Formula & Space group & System & Theory & Remark & Result & experiment \\
\hline
SiO$_2$ (silica) & I4$_1$/amd & -0.8% uniaxial strain along [100] & PBE & - & length of lattice vector c 8.558 Å; density ρ 3.779 g/cc; mean nearest-neighbour distance 1.775 Å; distance from silicon to the closest atom in its first coordination shell 1.772 Å; d$_{max}$ from Si to its first coordination shell 1.801 Å; mean transverse strain ε$_{trans}$ 0.198 % & unstrained SiO2 (amorphous, fused silica): density = 2.21 g/cm³ (298 K) \\
ordered Ta$_{0.5}$Nb$_{0.5}$Co$_3$ & P4/mmm & - & PBEsol & doubtful: it includes the strain energy of another functional's geometry & E$_f$ -0.2 eV per atom & - \\
SnWO$_5$ & I4mm & - & PBEsol & - & volume 19 Å³/atom & - \\
InAlS3 & Cm & - & HSEsol & - & calculated E$_g$ (direct) 2.725 eV & - \\
TaReSe$_3$Te & P3m1 & - & rVV10 & - & density of states N(E) averaged over approximately E$_F$ ± 0.2 eV 0.764 states/eV per atom; spin polarisation near the Fermi level 10.68 %; largest on-site spin moment 0.243 μB & - \\
AsGaN2 & P3m1 & - & MACE-MPA-0 (machine-learned potential) & - & volume 16 Å³/atom & - \\
ordered Si$_{0.5}$Ge$_{0.25}$Sn$_{0.25}$ & P3m1 & at 1 GPa & PBE & without LO-TO splitting & top zone-centre optical mode 447 cm⁻¹ & - \\
Ba$_2$TiSnO$_6$ & P4/mmm & - & PBEsol+U & - & calculated electronic band gap 2.0 eV & - \\
HFeS$_2$ & Cmcm & - & PBEsol & doubtful & density ρ 3.785 g/cc; mean nearest-neighbour distance 1.915 Å; a-axis length 3.329 Å; unit-cell edge length b 14.65 Å; length of lattice vector c 4.353 Å; mean radius of the first coordination shell around the sulfur site 2.056 Å & - \\
ordered Si$_{0.5}$Ge$_{0.5}$ & R3 & - & PBE & doubtful & Voigt–Reuss–Hill shear modulus 51.73 GPa; isotropic Young's modulus in the Voigt–Reuss–Hill (VRH) scheme 123.6 GPa; stiffness matrix element C11 147.7 GPa; stiffness matrix element C12 36.76 GPa; stiffness matrix element C13 31.62 GPa; stiffness matrix element C33 115.7 GPa & - \\
TiHf$_2$NbO$_8$ & Cmm2 & - & PET-OMat-S (machine-learned potential) & - & Voigt–Reuss–Hill shear modulus 96.00 GPa; isotropic Young's modulus in the Voigt–Reuss–Hill (VRH) scheme 249.7 GPa; Poisson's ratio (Voigt–Reuss–Hill average) 0.301; longitudinal wave velocity of the polycrystalline aggregate 6.867 km s⁻¹; transverse acoustic velocity v$_T$ in polycrystalline form 3.666 km s⁻¹; Debye temperature from elastic constants 530.7 K & - \\
ordered MoS$_{0.5}$Se$_{1.5}$ & - & nanosheet, +2% uniaxial strain along a shortest lattice vector & PBE & - & a-axis length 3.349 Å; unit-cell edge length b 5.655 Å; mean nearest-neighbour distance 2.474 Å; thickness t measured between outermost atomic centres 3.375 Å; distance from sulfur to the closest atom in its first coordination shell 2.405 Å; d$_{max}$ from S to its first coordination shell 2.430 Å & - \\
Fe$_2$VO$_5$ & Cmcm & - & PBE+U & - & E$_f$ -2.0 eV per atom & - \\
KLiO & I4/mmm & - & PET-OMAD-S (machine-learned potential) & - & stiffness matrix element C44 4.95 GPa; Poisson's ratio (Voigt–Reuss–Hill average) 0.368; longitudinal wave velocity of the polycrystalline aggregate 4.806 km s⁻¹; transverse acoustic velocity v$_T$ in polycrystalline form 2.200 km s⁻¹; Debye temperature from elastic constants 274.2 K & - \\
PtNi$_4$Al$_5$ & P4/mmm & - & MACE-MPA-0 (machine-learned potential) & - & volume 13 Å³/atom & - \\
WSe$_3$ (tungsten triselenide) & P$\bar{4}$2$_1$m & - & TPSS & doubtful: it includes the strain energy of another functional's geometry & E$_f$ 0.1 eV per atom & - \\
ordered Sc$_{0.5}$In$_{0.5}$N & R$\bar{3}$m & - & revPBE & - & calculated electronic band gap 1.9 eV & - \\
TaRuCo$_2$ & P4/mmm & - & PBE & - & density of states N(E) averaged over approximately E$_F$ ± 0.2 eV 1.066 states/eV per atom; Fermi-surface average of v$_F$ 3.149 10⁵ m/s; ħω_p (directional average) 5.072 eV; basal-plane Drude plasma energy ħω_p 4.835 eV; Drude plasma frequency for light polarized along c 5.516 eV; bulk resistivity × MFP, directional mean 6.735 10⁻¹⁶ Ω m² & - \\
ordered LiGa$_{0.5}$Al$_{0.5}$O$_2$ & C2/m & - & PET-OMAD-S+D3(BJ) (machine-learned potential) & - & volume 8 Å³/atom & - \\
CuAl$_2$ (copper dialuminide) & I4/mmm & - & PBEsol & - & density ρ 4.556 g/cc; mean nearest-neighbour distance 2.607 Å; a-axis length 2.762 Å; length of lattice vector c 11.23 Å; average Cu-site bond length (14 nearest neighbors) 2.834 Å & a = 4.04, c = 5.8 Å (θ', tetragonal, precipitate in Al-Li alloys); CuAl2 (θ, I4/mcm): density = 4.36 g/cm³ \\
Cd$_2$InC & Cmcm & - & PBE & without LO-TO splitting & top zone-centre optical mode 478 cm⁻¹ & - \\
Ge$_2$Si & P$\bar{3}$m1 & - & PBE & - & wavenumber of the lowest-lying optical phonon at the Brillouin zone centre (negative if imaginary) 63.91 cm⁻¹ & - \\
ordered W$_{0.5}$Mo$_{0.5}$N & Pmm2 & +1.5% uniaxial strain along [010] & LDA & - & calculated electronic band gap 0.0 eV & - \\
Cd$_2$CrMnO$_5$ & Ima2 & - & r2SCAN & - & magnetic moment per atom 0.8 Bohr magnetons per atom & - \\